DFT results

[HSE06] ullmannite-type IrSbSe (0 0 1) surface, t_film = 12.4 Å: electron affinity = 4.4 eV